Calculated properties

With B2GP-PLYP-D3(BJ)//ωB97X-D3(BJ), we obtain for the gas-phase dissociative ionization e⁻ + PMe2(SiMe3) → PMe2⁺ + SiMe3 + 2 e⁻ (remark: not checked against measurements) a reaction threshold energy from thermochemistry at 0 K of 10.95 eV.

With HSE06 on r²SCAN+rVV10 geometries, we obtain for the 180° domain wall on (010) in polar orthorhombic (Pca21) Hf0.821Ce0.179O2 (with the tetragonal pattern reversed and the polar layers in register, which is locally Pbca, one random arrangement of 168 sites) (remark: not checked against measurements) an EDW of -9 mJ/m².

With r²SCAN+rVV10, we obtain for a wurtzite-structured Al0.67Sc0.33N(0001) thin film with ruthenium (0001) top and bottom electrodes shorted together (8 cation planes thick, ordered alloy with zigzag chains of the rarer cation, hcp Ru strained to fit the film, abrupt single-domain model, polarized from bottom to top, with one N moved from the film's outermost layer into the electrode at the top interface, one per 83 Å², neutral cell, planes counted from the interface that the polarization points away from) (remark: not checked against measurements) an average Bader charge of the cations in cation plane 1 of 2.20 e, an average Bader charge of the cations in cation plane 2 of 2.23 e, an average Bader charge of the cations in cation plane 3 of 2.23 e, an average Bader charge of the cations in cation plane 4 of 2.23 e, an average Bader charge of the cations in cation plane 5 of 2.23 e and an average Bader charge of the cations in cation plane 6 of 2.22 e.

Calculations on an N atom (bonded to N and O, and to Cu of the surface) of intact adsorbed N2O on adsorbate-free Cu (100) facet (coverage 0.99 per nm²) with r²SCAN ΔSCF on r²SCAN+rVV10 geometries (remark: at best metastable, as a reacted form is lower) yield a N 1s binding energy (referenced to the Fermi level, calibrated to one measured line) of 399.81 eV.

Calculations on gaseous TiCp(NH2)2 (name: diamido(cyclopentadienyl)titanium) with binary-encounter-Bethe (BEB) theory on G0W0 levels//ωB97X-D3(BJ) (remark: not checked against measurements) yield a Maxwellian electron-impact ionization rate coefficient at Te = 2 eV of 1.2e-15 m³/s, a Maxwellian electron-impact ionization rate coefficient at Te = 3 eV of 7.1e-15 m³/s, a Maxwellian electron-impact ionization rate coefficient at Te = 5 eV of 3.8e-14 m³/s and a Maxwellian electron-impact ionization rate coefficient at Te = 10 eV of 1.7e-13 m³/s.

Calculations on NiAl [Pm-3m] (in compression along [100], other stresses relaxed) with DFT-r2SCAN (remark: past the first instability in r2SCAN) yield a transverse strain perpendicular to the loading direction and to [010] at 10% compressive strain of 4.0 %.

Calculations on BP [F-43m] (in tension along [111], other stresses relaxed) with DFT-r2SCAN yield a true stress in tension at 15% strain of 36.4 GPa and a true stress in tension at 17.5% strain of 35.6 GPa.

With HSE06-D3(BJ)//r²SCAN+rVV10, we obtain for the reaction H2(g) + CH3* → H* + CH4(g) (exchange with a surface group; the molecule's H atom bonds to the surface group's C atom, and the rest of the molecule stays on the surface) at a surface In atom on otherwise clean InP(111)A-2×2 (a neighbouring P bears H, 1.80 nm² cell) (remark: not checked against measurements) a reactant adsorption energy (negative if bound) of -0.09 eV, a reaction energy from separated reactants to separated products of -0.44 eV, a reaction energy from separated reactants to adsorbed products, before desorption of -0.64 eV and a product desorption energy of 0.20 eV.

Calculations on an ordered monolayer of the carboxylic acid C3H6O2 (R-COOH → RCOO* + ½ H2, R = ethyl) on Rh(111) (clean surface) (4.02 molecules per nm², 1 per cell) with r²SCAN+rVV10 on rev-vdW-DF2 geometries (remark: not checked against measurements) yield a grafting energy per molecule from the vapour onto the ungrafted surface (favourable when negative) of -1.20 eV and a surface work function prior to functionalisation of 5.24 eV.

Calculations on NH2O⁻-induced Si–Si cleavage of Si(SiH3)2F-SiH3 in water (cluster model for Si) (3 further explicit waters, etchant at 1 mol/L, associative path) with PBE0-D3(BJ)/SMD//B3LYP-D4 (remark: this method missed its lab check; rough, as its top isn't a saddle) yield an activation free energy at 25 °C (largest rise from the reactants or any earlier minimum, on or off the pathway) of 66.3 kJ mol⁻¹ and a log10 of the Eyring rate constant per bond (s⁻¹) at 25 °C and 1 M etchant of 1.2.

With RPBE//r²SCAN+rVV10, we obtain for initially unpassivated RuAl(110) with oxygen adsorbed to an areal density of 4.0 atoms/nm² (1.00 nm² cell) (remark: a rebuilt layer, which a real surface needn't reach; r2SCAN+rVV10 missed its lab check on level shifts; r2SCAN+rVV10's magnetism here may be an artefact) a work function of 4.46 eV and a work function change relative to the unmodified surface of -0.12 eV.

With r²SCAN+rVV10, we obtain for an unsupported 5-cation-layer HfO2 (111) slab cleaved from the cubic Fm-3m phase (with 1 HF taken up on each face per 44 Å² cell) (remark: not checked against measurements; the film left that phase as it relaxed, and what it became depends on the search) a ⟨dM–OH⟩ for surface μ_2-OH of 2.23 Å and an average net charge from Bader analysis of surface OH attached to 2 metal centers of -0.70 e.

Calculations on a tantalum dopant on an aluminum site in Al8SbAs7 [F-43m] (an ordered alloy, on the 16e site with 4 As neighbours at a mean 2.48 Å, in the growth that favours it most, with chemical potentials relative to the elements of -0.38 eV for Ta and -0.37 eV for Al) with r²SCAN with HSE06 band edges (remark: not checked against measurements) yield a ΔEf(q = +2) with the Fermi energy at the VBM of 1.61 eV, a ΔEf(q = +1) with the Fermi energy at the VBM of 1.91 eV, a ΔEf(q = 0) with the Fermi energy at the VBM of 2.68 eV and a formation energy with the Fermi level at midgap of 2.68 eV.

Calculations on Pca2₁ HfO2 with 6.25% Nd on cation sites, compensated by vacancies on 1.56% of O sites (clamped to the polar phase's (001) plane at -2% biaxial strain, in its own lowest orientation, one quasi-random Hf30Nd2O63 cell) with r²SCAN+rVV10 (remark: not checked against measurements; 4f levels left out) yield a calculated VBM–CBM gap (counting any defect levels) of 3.93 eV.

With rev-vdW-DF2, we obtain for the reaction TiCpCl3(g) + 3 Al(C2H5)3(g) → TiAl(s) + AlCp(g) + AlCl3(g) + 9 C2H4(g) + 9/2 H2(g) (remark: this method missed its lab check, putting depositions too far uphill) a reaction energy without zero-point or thermal corrections of 9.72 eV, a reaction Gibbs energy at 200 °C with all gaseous species at partial pressures of 1 bar of 1.28 eV, a reaction Gibbs energy at 300 °C with all gaseous species at partial pressures of 1 bar of -0.19 eV and a reaction Gibbs energy at 400 °C with all gaseous species at partial pressures of 1 bar of -1.65 eV.

Calculations on B_Si + H near the Si3N4/Si(001) interface (9.3 Å into the Si from interface 1) with DFT-HSE06 (remark: one site in one model; one charge is only metastable; this method missed its lab check) yield a (0/-1) charge transition level above the Si VBM of 1.28 eV.

Calculations on an O atom (bonded to 2 In and 2 Zn; 3.31 Å from the defect) at an O vacancy holding one H (charge +1; as H on metal; the missing O was bonded to 3 In and 1 Zn; nearest metals In at 2.2 Å, In at 2.5 Å, Zn at 2.5 Å, In at 2.5 Å and In at 3.0 Å) in amorphous oxide with a metal composition of In:Ga:Zn = 1:3:6 with LAK on r²SCAN geometries (remark: such values missed their lab check; a learned potential made the glass) yield a ¹⁷O NMR quadrupolar coupling parameter C_Q of -2.60 MHz.

With r²SCAN on r²SCAN+rVV10 geometries, we obtain for intact adsorbed MoO2Cl2 on adsorbate-free wurtzite-type ZnO(10-10) (coverage 0.75 per nm²) (remark: partly dissociated, with a bond stretched by over 18%; at best metastable, as a reacted form is lower) a change in vacuum level on adsorption (after minus before) of 0.50 eV.

With DFT-r2SCAN, we obtain for an In atom (bonded to 6 O; 3.51 Å from the defect) at interstitial H (charge -1; as a hydroxyl; nearest metals In at 2.4 Å, In at 2.5 Å, In at 2.5 Å, In at 2.9 Å and Ga at 3.2 Å) in amorphous In-Ga oxide (In:Ga = 2:1) (remark: such values missed their lab check, which had only other elements; a learned potential made the glass; it may ionize in a larger cell; metals trap two of the electrons, and in HSE06 such forms are almost never as stable as charge +1; includes a lasting rearrangement of the glass) an indium-115 quadrupolar coupling C_Q of 238 MHz and an asymmetry parameter η of the electric field gradient tensor of 0.68.

Calculations on CO (one molecule) on free-standing 1H-MoS2 monolayer with a V_MoS6 defect (in its physisorption well) with r²SCAN+rVV10 (remark: the molecule can also react with the sheet) yield an O-C bond length in the molecule of 1.136 Å, a largest sheet-atom displacement of 0.00 Å and a total magnetization of 6 μB.

With DD-r²SCAN, we obtain for a nitrogen dopant on an oxygen site adjacent to a lanthanum dopant on a zirconium site in HfZrO4 [Pc] (an ordered alloy, in its lowest form at each charge) (remark: not checked against measurements) a relaxation volume for q = +1, EF at the VBM of 17.3 Å3 and a relaxation volume at charge +1, Fermi level at the bottom of the conduction band of 19.5 Å3.

Calculations on the elementary step Al(C2H5)3* → Al(C2H5)2* + C2H5* over the Al termination of Al3Ta(110) in the presence of preadsorbed tantalum (17.9 atoms/nm²) (1.4 nm² cell) with harmonic transition-state theory on RPBE//rev-vdW-DF2 (remark: an adsorbed state may be short-lived; it may split as it lands; no saddle, as the path falls straight to the products; may be too fast, as any rise to the separated fragments isn't counted) yield a log10 kf(200 °C) in s⁻¹ of 13.0, a log10 kf(300 °C) in s⁻¹ of 13.1 and a log10 kf(400 °C) in s⁻¹ of 13.1.

Calculations on the gas-phase dissociative electron attachment e⁻ + PtMe3(NH2) → PtMe2(NH2) + CH3⁻ with CCSD(T)//ωB97X-D3(BJ) (remark: not checked against measurements) yield a reaction threshold energy from thermochemistry at 0 K of 2.03 eV.

With LDA on PBEsol geometries, we obtain for randomly placed Si vacancies in Ti5Si3 [P63/mcm] (6.2 per 100 lattice sites, or 17% of the Si sites, begun with parallel moments) (remark: relaxed without spin) a site-averaged absolute magnetic moment of 0.00 μB and a largest local magnetic moment magnitude of 0.00 μB.